Calculated properties

crystal	symmetry	functional	rigidity modulus [GPa]	Young's modulus (Y) [GPa]
Lu2ZnS4	P3m1	r2SCAN+rVV10	35	92
Li3Y3W2O12	Ia-3d	r²SCAN	79	201
Hf2Ni2GaAs	I-42d	r²SCAN	86	217
RuAsP	Pmn21	r²SCAN	134	321
Zn9Ga4Te11	Cm	r²SCAN	25	63
B1 rubidium hydride	-	r²SCAN	9	21
LiAgPbTe2	P3m1	r²SCAN	17	46
SiB4As3	P-43m	r²SCAN	102	245
LiAlSiS4	Pc	r2SCAN+rVV10	22	54
ZnGa2SiN4	I-42m	r²SCAN	120	301
ZnBe3Se4	P-43m	r2SCAN+rVV10	47	118
KBeP	Pnma	r2SCAN+rVV10	17	43
Sn4O7	P2/m	r²SCAN	63	160
SrCuSF	P4/nmm	r²SCAN	37	95
Tl3InNb4O8F8	P1	r2SCAN+rVV10	22	58
Y3CS	C2	GGA-PBEsol	55	135
TaNb2O6	P42/mnm	r²SCAN	106	277
ferric vanadate-I	-	r2SCAN+U	43	113
Ba2CeThAs4	Imma	r2SCAN+rVV10	35	89
La2YCu2O4Se2	I4/mmm	r²SCAN	34	86
Mg3H4O	R-3m	r2SCAN+rVV10	30	70
PbAs2Te4	C2/m	r2SCAN+rVV10	17	41
BaCaAg4	P6/mmm	r²SCAN	17	46
K2HgCl4	Cmmm	r2SCAN+rVV10	8	20